compound & space group & case & functional & calculated minimum vertical band gap [eV] \\
\hline
MgZn$_7$O$_8$ & P3m1 & -3% (0001) biaxial strain & vdW-DF-C09 & 1.122 \\